Computed values

## CHC(C)CHCHC adsorbed on the Al-terminated Ni<sub>2</sub>Al<sub>3</sub>(10-11) surface
rev-vdW-DF2 results
nearest-neighbour C_ads–Al_surf distance: 1.96 Å
d<sub>max</sub>(C-C) within the adsorbate: 1.50 Å
internal C-H bond length of the adsorbate: 1.10 Å

## CH<sub>3</sub>NCH<sub>2</sub> adsorbate on the Al termination of θ-CuAl<sub>2</sub>(001) with an existing oxygen adlayer of 13.7 atoms nm⁻², 1.46 nm² surface supercell
rev-vdW-DF2 results
remark: the surface itself rearranges; the layer has a lower arrangement that the search missed; may include a further rebuilding of the surface
nearest-neighbour C_ads–Al_surf distance: 2.05 Å
nearest-neighbour N_ads–Al_surf distance: 1.99 Å
longest C-H bond length in the adsorbate: 1.11 Å
longest C-N bond length in the adsorbate: 1.52 Å

## CF2 adsorbed on bare α-Al2O3(1-102), coverage 0.82 per nm², intact
r2SCAN+rVV10 results
remark: at best metastable, as a reacted form is lower in r2SCAN+rVV10; a bond of the surface opens
shortest interfacial C-Al bond, adsorbate C to substrate Al: 1.98 Å
shortest interfacial C-O bond, adsorbate C to substrate O: 1.42 Å
largest-magnitude change in C-F bond length on adsorption (signed): 0.074 Å

## CHCCHCC adsorbed on the Al/Co-terminated (110) surface of CoAl precovered with Al at 14.3 nm⁻², 0.91 nm² surface supercell
rev-vdW-DF2 results
remark: the surface itself rearranges
nearest-neighbour C_ads–Al_surf distance: 1.99 Å
d<sub>max</sub>(C-C) within the adsorbate: 1.43 Å
longest C-H bond length in the adsorbate: 1.11 Å